Simulation summary

Ti3Pd5In (No. 123); r2SCAN; net spin moment: 0.00 Bohr magnetons per atom
Hg15Se2 (P-3m1); r²SCAN+rVV10; theoretical Eg: 0.00 eV
Cu6Se3S (Cmm2); r2SCAN; ΔHf: -0.21 eV per atom
FeSbSe (No. 14); optB88-vdW; ΔHf: -0.27 eV per atom
Mg9In14GeS32 (R3m); r2SCAN; crystallographic density Dx: 3.90 g/cm^3; decomposition energy ΔEd (compound minus competing phases): 30 meV/atom; cohesion energy: 3.66 eV per atom
Ca2CO4 (No. 62), (111) facet; r2SCAN; ionization potential (IP): 5.58 eV
ZnAlTaO5 (No. 9); r2SCAN; theoretical Eg: 4.24 eV
Sc2Te3 (scandium(III) telluride) (No. 167); r²SCAN+rVV10; ΔHf: -1.41 eV per atom
Hf4P2N3 (No. 166); r2SCAN; G-modulus: 74 GPa; Young's modulus of elasticity: 198 GPa
Li2Mg3SnP4 (No. 121), no spin; r2SCAN; ΔHf: -0.68 eV per atom
Ba8ScHf3Ta4O24 (No. 123); r2SCAN; ΔHf: -3.41 eV per atom
Lu2Co(SO4)2(TeO3)2 (No. 2); r²SCAN+U; G-modulus: 28 GPa; Young's modulus of elasticity: 70 GPa
Y5Ni2 (No. 15), (201) facet, no spin; r2SCAN; surface energy σ: 1.19 J m-2
CoNi2Zn (P4/mmm); r2SCAN; ΔHf: -0.05 eV per atom
Cs2S (R-3m); r²SCAN+rVV10; net spin moment: 0.00 Bohr magnetons per atom
LiMg15Al2Te18 (No. 2), Na_Mg defect; r²SCAN, against HSE06's band edges; donor energy level below the bottom of the conduction band: 1.05 eV; trap depth of the deepest defect level, relative to the nearest band edge: 1.05 eV; acceptor CTL w.r.t. VBM: 1.34 eV
skutterudite cobalt triarsenide; HSE06; theoretical Eg: 0.62 eV [experiment: band gap 0.18 eV (skutterudite, polycrystal, hot-pressed, thermal gap from resistivity)]
ordered Ga0.5Al0.5N (No. 33), (120) facet; r2SCAN; surface energy σ: 2.13 J m-2
Au6AlSe2 (No. 5); RPBE (remark: on (001)); E_pzc from RPBE: 0.74 V; double-layer capacitance (RPBE): 13.5 μF/cm²
Ca2ZrO2 (No. 129); r2SCAN; bulk modulus: 107 GPa
NbO(AsO4) (P212121); r2SCAN; ΔHf: -2.10 eV per atom
HgF2·H2O (No. 11); r²SCAN+rVV10; volume per atom: 10.4 A^3/atom
Sr2CoTaO6 (P63/mmc); HSE06; theoretical smallest valence-to-conduction band separation at the same k-point: 4.40 eV; theoretical SOC-corrected band gap: 4.29 eV
Ba2Ge5N8 (No. 31); r²SCAN+rVV10; volume per atom: 14.3 A^3/atom
CuMg8Mn7O24 (No. 2); r²SCAN+U (remark: the magnetic order is undecided); net spin moment: 0.50 Bohr magnetons per atom
ordered Cs0.5Rb0.5SnI3 (No. 26); r²SCAN+rVV10; shallow-acceptor binding energy (hydrogenic effective-mass model): 0.3 meV; hydrogenic acceptor radius: 258.0 angstrom; ionisation energy of a hydrogen-like donor: 0.9 meV; effective donor Bohr radius aD: 90.6 angstrom; static relative permittivity εr screening a point charge: 90.3
CuNb2O6 (copper niobate) (No. 71); r²SCAN+U; ΔHf: -2.48 eV per atom
Co21PdAl17Te2 (No. 107); r2SCAN (remark: the magnetic order is undecided); maximum on-site magnetic moment: 2.25 μ_B; magnetisation μ0M: 0.21 T; unsigned degree of spin polarisation at EF: 4 %; energy advantage of parallel spin alignment over the best alternative arrangement: 2 meV per magnetic atom
La32CTe23 (No. 82), (211) facet; r²SCAN+rVV10; surface energy σ: 0.91 J m-2
YP3O9 (yttrium metaphosphate) (No. 20); r2SCAN; G-modulus: 39 GPa; Young's modulus of elasticity: 101 GPa
ordered Mg0.8Zn0.2O (No. 12); HSE06; theoretical smallest valence-to-conduction band separation at the same k-point: 5.51 eV
BiScO4 (No. 109); r²SCAN+rVV10; volume per atom: 12.8 A^3/atom